Calculated properties

AlRhSr2 (R3m, no. 160) | rev-vdW-DF2 | electronic density of states near the Fermi level (within about 0.2 eV): 0.697 states/eV per atom | mean Fermi speed: 3.720 10⁵ m/s
PbSnC3Si3 (Pm, no. 6) | HSE06 | calculated VBM–CBM gap: 0.00 eV
ZnSc2Hf (P4/mmm) | PBEsol | Debye temperature from elastic constants: 305.3 K
Cu2SiS3 (Cmc21), -1% uniaxial strain along [100] | HSE06 | V/N: 17.8 Å^3/atom
CuSr2LiO4 (P4/mmm, no. 123) | r2SCAN | CBM effective mass: 1.24 mₑ
Sn6VTa5 (C2/m, no. 12) | WC (remark: doubtful: it includes the strain energy of another functional's geometry) | alloy formation enthalpy from the P6/mmm parent compounds VSn and TaSn: 9.205 meV per atom
MgCd2HgS4 (Pm), +1.2% uniaxial strain along [001] | r2SCAN | strain energy: 0.540 meV per atom | applied uniaxial stress (σ > 0 for tension): 0.587 GPa
CaMg3 (Pm-3m, no. 221) | HSEsol | electronic density of states near the Fermi level (within about 0.2 eV): 0.514 states/eV per atom | mean Fermi speed: 8.308 10⁵ m/s
Pd2SiGeS8 (P-1) | PET-OMAD-S+D3(BJ) (machine-learned potential) | bulk modulus B: 57 GPa
titania (Pmmn, no. 59) | HSE06 | calculated VBM–CBM gap: 4.70 eV; vs lab value: TiO2 (phase not stated): band gap 3.0 eV (298 K)
ScAl5N6 (P3m1) | PBEsol | birefringence Δn (ne − no): 0.006
B2 GaRh | PBEsol | calculated VBM–CBM gap: 0.00 eV